First-principles data

When C substituting for N in Ti2InN (P63/mmc) (1 in 8) is calculated with PBE, the DOS within ~0.4 eV of EF is 0.494 states/eV per atom.
When CoNiSi4 (C2/m) is calculated with PBEsol, the volume per atom is 12.6 Å³ per atom.
We ran vdW-DF-cx on the ZnWO4(010) surface (P2/c) (11.6 Å thick layer) and found that its calculated energy gap is 3.00 eV.
We ran PBE+rVV10L on PtPBr (P3m1) (remark: doubtful: the average over energy may be far from the value at the Fermi level itself, and can even change the other way) and found that its DOS within ~0.4 eV of EF is 0.125 states/eV per atom.
We ran LDA on the rock-salt CaTe(110) surface (Fm-3m) (6.7 Å thick layer) and found that its valence band maximum below the vacuum level is 4.09 eV.
We ran r²SCAN+rVV10 on ordered Mg0.25Cd0.5Zn0.25O (Amm2) and found that its volume per atom is 14.4 Å³ per atom.
We ran WC on the cubic BP(110) surface (8.0 Å thick layer) (remark: doubtful: it includes the strain energy of another functional's geometry) and found that its specific surface energy is 2.21 J/m^2.
We ran PBEsol on Sc substituting for Ta in TaMo (Cmmm) (1 in 16) and found that its length of lattice vector a is 3.202 Å, its unit-cell edge length b is 4.627 Å, its length of lattice vector c is 4.431 Å, its average distance from the dopant site to its 8 nearest neighbors is 2.800 Å and its lattice volume change on a per-atom basis is 0.347 %.